Simulation summary

When Ga-site Rh in monoclinic gallium(III) oxide (most stable geometry for each charge state) is calculated with r2SCAN (remark: not checked against measurements), the defect relaxation volume in charge state +1 at EF = E_VBM is 1.6 Å^3 and the relaxation volume of the defect with charge +1, electron chemical potential at the CBM is 8.8 Å^3.
We ran r2SCAN+rVV10 with PBEsol's Born charges and ε∞ on SrTiO₃ in its perovskite form ((111) film at +2% biaxial strain, space group Cc, pseudocubic axes a ≤ b ≤ c, single domain at 0 K and fixed strain) (remark: this method missed its lab check; functionals give different space groups; seems to include a switch that may be irreversible; the cell is polar, so this may be a frozen ferroelectric's response; r2SCAN+rVV10 missed a lab check of how strain shifts anatase's soft mode; omits the quantum motion that keeps real SrTiO3 non-polar) and found that its through-thickness polarization induced by a 1 MV/cm field (polarity with the stronger response) is 23.06 μC cm⁻² and its stored energy density at an out-of-plane field of 1 MV/cm in the softer direction is 4.25 J/cm³.
We ran optB88-vdW//rev-vdW-DF2 on a (102)-oriented Rh₂Si surface (space group Pnma) (outer planes as cut: Rh/Rh/Rh/Rh at depths of 0.0/0.2/0.3/0.5 Å, axes: 5.5 × 3.9 × 7.4 Å) (remark: not checked against measurements) and found that its E_surf (at mid-range chemical potentials) is 2.59 J/m2.
When P21/c ZrO₂ co-doped with 3.12% La on the cation sublattice and 1.56% Cl on the anion sublattice (no applied stress, one SQS realization with cell contents Zr₃₁LaO₆₃Cl) is calculated with r2SCAN+rVV10, the ECN of Cl is 3.3 and the average first-shell bond length of Cl is 2.578 Å.
When a surface Ir atom (bonded to 9 Ir, and to S of the adsorbate; 1.1 Å below the adsorbate-free surface's top heavy atom) beside intact adsorbed EtSH on O-covered Ir(111) (0.25 ML, fcc sites, 2×2) (at a coverage of 0.98/nm²) is calculated with r2SCAN+rVV10, the smallest bond length d(Ir–Ir) is 2.72 Å, the largest bond length d(Ir–Ir) is 2.78 Å and the bond length between surface Ir and adsorbate S is 2.32 Å.
When the splitting of the HF adsorbate into fluorine and hydrogen adatoms on the silicon-terminated (011) face of IrSi (unit-cell edges b < a < c) is calculated with optB88-vdW//rev-vdW-DF2 (remark: the same calculation in rev-vdW-DF2 missed its lab check), the activation energy from the adsorbed reactant is 0.22 eV and the apparent activation barrier, referenced to the gas-phase reactant is -0.11 eV.
When an H atom (neighbours Ga at 1.57 Å (which has 3 O), Zn at 1.96 Å (3 O); nearest O at 2.47 and 2.67 Å; H at 2.12 Å) at an O vacancy holding two H (charge +1; as two H on metals; the missing O was bonded to 2 Ga and 2 Zn; nearest metals Ga at 2.0 Å, Zn at 2.0 Å, Zn at 2.3 Å, Ga at 2.4 Å and Ga at 3.3 Å) in amorphous GaZnO_x (Ga/Zn = 5/1) is calculated with r2SCAN (remark: a learned potential made the glass; this form is never the stable one in HSE06), the spin-up minus spin-down s-electron count in the atomic PAW sphere is 0.018 electrons.
We ran PBE0-D3(BJ)//ωB97X-D3(BJ) on the gas-phase dissociative ionization e⁻ + PH2(NEtMe) → PH2 + NEtMe⁺ (rearranged) + 2 e⁻ (remark: not checked against measurements) and found that its reaction threshold energy from thermochemistry at 0 K is 7.92 eV.
When one impact of a neutral 25 eV Ar atom on Cl-covered Si₀.₅Ge₀.₅(100)(2×1) (two Cl per dimer, one on each atom) (incident along the normal, aimed at a point 0.1 Å from the middle of the widest gap between the top atoms, on a line that passes 1.85 Å from Ge 1.2 Å below the top and 0.23 Å from Ge 2.5 Å below the top, slab at 0 K, depths below the host's highest atom, negative above it) is calculated with r2SCAN molecular dynamics (remark: one trajectory, not a mean), the projectile kinetic energy at 237.8 fs is 2.68 eV.
We ran r2SCAN+rVV10 on tetragonal (P42/nmc) HfO2 with Co on 9.38% of the cation sites and compensating vacancies on 4.69% of the O sites (stress-free, one quasi-random Hf29Co3O61 cell) (remark: the tetragonal cell is distorted, and is tetragonal only on average) and found that its average Born effective charge of Co is 2.22 e, its average Born effective charge of Hf is 5.18 e and its average Born effective charge of O is -2.57 e.
When S on Ge's site next to interstitial O in diamond-cubic Ge (space group Fd-3m) (at the measured lattice, charge 0, atom: O with 2 Ge at 1.77 to 1.81 Å, part of the defect) is calculated with r2SCAN, the ground-state Bader charge of O is -1.20 e.
We ran PBEsol ΔSCF on r2SCAN+rVV10 geometries on a C atom (in C8H10O2Ru; bonded to 3 H and C; one of 2 alike) of the adsorbed product of the step Ru(dmbd)(CO)3 → Ru(dmbd)(CO)2* + CO (dmbd = 2,3-dimethylbutadiene) on β-Si₃N₄(0001) (6.0 NH₂/nm², 6.0 NH/nm²) (at a coverage of 0.67/nm²) (remark: its lab check passed, but had no case like this; the product may have lower forms) and found that its BE(C 1s) relative to E_vac of the surface prior to adsorption (single-line experimental calibration) is 289.25 eV.